{"formula": "Ga₂O₃ in the amorphous phase", "case": "Ga atom (neighbours O at 1.92, 1.93, 1.94, 1.96 and 2.01 Å; nearest metal Ga at 2.92 Å; 5.17 Å from the defect) at an O vacancy (charge +1; the missing O was bonded to 3 Ga; nearest metals Ga at 1.9 Å, Ga at 2.4 Å, Ga at 3.0 Å, Ga at 3.2 Å and Ga at 3.7 Å)", "xc": "LAK on r²SCAN geometries", "remark": "not checked against measurements; a learned potential made the glass; the isotropic part lacks core polarization; this form is never the stable one in HSE06", "isotropic average Tr(A)/3 of the ⁶⁹Ga hyperfine tensor [MHz]": 80.2, "⁶⁹Ga principal hyperfine coupling (smallest in magnitude) [MHz]": 77.3, "intermediate-magnitude principal value of the ⁶⁹Ga hyperfine tensor [MHz]": 77.8, "⁶⁹Ga hyperfine tensor eigenvalue of greatest magnitude [MHz]": 85.7}